Formula	Functional	Migration barrier [eV]
Si¹⁺–O–Si⁴⁺ pathway for silicon migration (across 8, Si–O–Si angle of 135°) in model A of the interface between (110) silicon and SiO2 at -0.1% strain	r2SCAN (VASP, relaxed, force limit: 0.015)	1.90
Ge hopping along Si⁰-Si³⁺-O at a Si(110)/SiO2 interface, model D (entry 12: Si-Si 2.36 Å, Si-O-Si 127°)	HSE06 (VASP, on relaxed structures)	3.93
B hopping along Si⁰-Si³⁺-O at a Si(110)/SiO2 interface, model A (entry 34: Si-Si 2.42 Å, Si-O-Si 143°) at -1.2% strain	r2SCAN (VASP, relaxed, arrangements: 3, test path: True)	1.85
Se migrating via a Si⁴⁺-N-Si⁴⁺ linkage, with N on the O site, in model B of amorphous SiO2 strained by -2.1% (across linkage 1, Si-O-Si 114°)	r2SCAN (VASP, on a learned potential's structure, repeats: 2x1x1, spin orbit: False)	0.51
As migration along the Si⁰–Si²⁺–O path at the Si(001)/SiO2 interface (model A, entry 30, Si–Si distance 2.39 Å, Si–O–Si angle 141°)	HSE06 hybrid DFT	0.63
P moving from one O to the next past their shared Si⁴⁺ in model A of non-crystalline SiO2 (around site 79, with Si-O-Si angles of 137° and 138°)	HSE06 (VASP, on relaxed structures, test path: True)	1.47
oxygen atom moving along the Si⁴⁺–O–Si⁴⁺ linkage of the amorphous SiO2 network (structural model C, across 13, Si–O–Si bridging angle of 127°)	HSE06 hybrid DFT	1.03
S hopping along Si⁴⁺-N(for O)-Si⁴⁺ in amorphous SiO2, model B (across 1: Si-O-Si 114°) at -2.1% strain	r2SCAN (VASP, on a learned potential's structure, repeats: 2x2x1)	0.58
Si diffusion at the SiO2/Si(001) interface via the CH2–Si⁴⁺–O path with CH2 replacing one O (model A, around 7, ∠Si–O–Si = 131° and 134°)	HSE06 (CP2K, on relaxed structures, arrangements: 3, test path: True)	0.9
Si hopping along Si⁰-Ge(for Si³⁺)-O at a Si(001)/SiO2 interface, model A (entry 1: Si-Si 2.39 Å, Si-O-Si 118°)	HSE06 (CP2K, on relaxed structures, arrangements: 3, force limit: 0.02, spin orbit: False, test path: True)	1.21
S migration along the Si⁰-Si²⁺-O path at the Si(110)/SiO2 interface (model C, entry 10, Si-Si bond length 2.40 Å, Si-O-Si bond angle 135°)	r2SCAN (VASP, relaxed, mesh: 3)	2.73
C diffusion via the Si²⁺-O-Si⁴⁺ pathway (across 26, ∠Si-O-Si = 159°) at the rough SiO2/Si(001) interface	HSE06 (VASP, on relaxed structures, arrangements: 3, mesh: 1, relaxer: hse06)	0.29